Within PET-OMat-S (machine-learned potential), an Al2 Ga1(001) slab [I4/mmm, tetragonal] (5.9 Å slab) is found to have a surface energy of 0.84 J/m².

Within HSE06@PBE, neutral Si(P) (site 3 of 3) in a sheet of P1 Si1 (36-atom supercell) is found to have a calculated gap between the highest occupied and lowest unoccupied levels of 1.032 eV, a total spin moment ms of the cell of 1 Bohr magnetons and a maximum local spin moment of 0.194 Bohr magnetons.

Within r2SCAN meta-GGA, MgSiO3 ilmenite is found to have an enthalpy of formation of -3.01 eV per atom. Experimentally, it has a formation enthalpy of -1490 kJ/mol (ilmenite, 298 K).

Within mBJ, neutral V(As) (next to 2 As, 1 Cd and 1 Zn) in As8 Cd1 Zn3 [C222, orthorhombic] (24-atom supercell) is found to have a calculated widest gap in the density of states around EF of 1.158 eV and a calculated gap between the highest occupied and lowest unoccupied levels of 0.000 eV.

Within vdW-DF-C09, neutral Cu(i) in As1 Cd2 P3 [C2, monoclinic] (24-atom simulation cell, with respect to the elemental phases) (remark: doubtful: it includes the strain energy of another functional's geometry) is found to have an E_f of 0.89 eV.

Within r2SCAN meta-GGA, Sr substituting for Ba in ThCr2Si2-type BaRh2As2 [I4/mmm] (1 in 5) is found to have a DOS within ~0.4 eV of EF of 0.655 states/eV per atom.

Sb(Si) (site 3 of 4) in La1 Si4 Ti3 [Pm, monoclinic] (doped with 12.5% antimony) was studied in DFT (PBE), where its DOS within ~0.4 eV of EF equals 0.616 states/eV per atom.

Within SevenNet-l3i5+D3(BJ) (machine-learned potential), a freestanding sheet of Bi1 Sb1 Te3 [R3m, rhombohedral] (3 layers thick) is found to have a cleavage energy of 0.45 J/m².

Nb1 Se4 W1 [C2/m, monoclinic] was studied in r2SCAN+D3(BJ), where its volume per atom equals 21.2 Å³ per atom.

Within DFT (PBE), vanadium substituting for Ta in Nb1 P2 Ta1 [P-6m2, hexagonal] (sublattice concentration 1/9) is found to have a substitution energy E_sub of 0.51 eV.

a Cu3Au-type MnPt3(111) slab (8.9 Å slab) was studied in DFT (PBE), where its maximum local spin moment equals 3.908 Bohr magnetons.

Within revTPSS, w-BN is found to have a calculated band gap of 5.08 eV. Measurements on BN (hexagonal, P63/mmc) find a band gap of 5.9 eV (direct).

Within PET-OMat-S (machine-learned potential), neutral C(i) in C2 Ge1 Si1 [R3m, rhombohedral] (28-atom simulation cell, with respect to the elemental phases) is found to have an E_f of 4.95 eV.

Within GW (G0W0@PBE), Al1 Ga1 Se3 [Cc, monoclinic] is found to have a calculated band gap of 2.60 eV.

Within PBE+D3(BJ), In3GaTe2Se2 [Cm] is found to have a mean spacing of neighbouring layers of 8.517 angstrom.

Within DFT (PBE), a (11-20) film of Rh (about 8 Å thick, with Pd for the outermost Rh) is found to have a DOS within ~0.2 eV of EF of 1.942 states/eV per atom.

Within GFN1-xTB (tight binding), neutral V(C) (site 4 of 5) in C5 Mo1 Si4 [R3m, rhombohedral] (40-atom supercell) is found to have a DOS within ~0.4 eV of EF of 0.289 states/eV per atom.

Co1 Hf6 Ni3 Si6 [Cm, monoclinic] was studied in DFT (PBEsol), where its volume per atom equals 14.8 Å³ per atom.

Al1 Cu3 In2 O6 [C2/m, monoclinic] was studied in DFT (PBEsol) (remark: without LO-TO splitting), where its top zone-centre optical mode equals 688 cm⁻¹.

A sheet of 3R-MoS2 [R3m] (2 layers) was studied in non-SCC DFTB+LJ (tight binding), where its calculated band gap equals 1.80 eV.

Within DFT (PBEsol), a (110) film of InN (about 11 Å thick) is found to have an E_vac − E_VBM of 5.29 eV.

Within DFT-LDA, C3 Nb1 Ta1 Ti1 [Cm, monoclinic] (biaxially strained by +0.75% in the (10-10) plane) is found to have a DOS within ~0.4 eV of EF of 0.320 states/eV per atom.

a Ge1 Ni1 Pt1 Si1(010) slab [P2_1/m, monoclinic] (7.1 Å slab) was studied in r2SCAN meta-GGA, where its DOS within ~0.2 eV of EF equals 0.510 states/eV per atom.

A sheet of Al5In3Ga4Te2Se10 was studied in DFT (PBEsol), where its enthalpy of formation equals -0.51 eV per atom.

A thin (100)-oriented layer of Mg1 Te3 Zn2 (~11 Å slab cut parallel to the {110} planes of the cubic parent structure) was studied in HSE06 hybrid DFT, where its calculated band gap equals 2.82 eV.

Within DFT (PBE), the (11-20) surface of Zn2SSe [P3m1] (5.9 Å film) is found to have an EA of 3.62 eV.

In1 Li1 Se2 [R3m, rhombohedral] was studied in DFT (PBE), where its a equals 4.230 angstrom, its c-axis length equals 20.93 angstrom, its mass density equals 4.297 g cm⁻³, its average nearest-neighbor distance equals 2.551 angstrom and its mean bond length at the In site for 4-fold coordination equals 2.664 angstrom. As measured, In1 Li1 Se2 (orthorhombic, Pna21) has a density of 4.47 g/cm³.

Within DFT (PBEsol), an O2 Rh1 S2 W1(010) slab [Cmmm, orthorhombic] (4.0 Å slab) is found to have an electron work function of 5.98 eV.

Within DFT (PBEsol), a C1 N1 Ta2(100) slab [Imm2, orthorhombic] (7.4 Å slab) is found to have an average nearest-neighbor distance of 2.120 angstrom, a slab thickness between the outermost nuclei of 5.774 angstrom and a minimum distance between any two atoms of 1.990 angstrom.

Within optB88-vdW, an As3 Ga1 In2(100) slab [I-4m2, tetragonal] (8.4 Å slab) is found to have a calculated minimum direct band gap of 0.900 eV.

Within DFT (PBEsol), neutral V(O) (site 5 of 5) in K2 Nb1 O6 Sb1 [Pmm2, orthorhombic] (40-atom simulation cell, with respect to the elemental phases) is found to have an E_f of 3.15 eV.

A freestanding sheet of Ge1 O4 Sn2 Zn1 [Pm, monoclinic] (2 layers thick) was studied in vdW-DF-cx, where its hole effective mass (harmonic mean over directions) equals 0.982 m_0.